| Formula | Space group | Case | Theory | Remark | Theoretical strength σth under biaxial loading (first maximum of true stress vs. strain) [GPa] | Engineering strain at the ideal biaxial strength [%] |
|---|---|---|---|---|---|---|
| AlNi | Pm-3m, #221 | biaxial tension, εxx = εyy, σzz = 0, z ⊥ (111) | DFT (PBEsol) | not checked against measurements; in r2SCAN an instability sets in before the peak | 29.8 | 18 |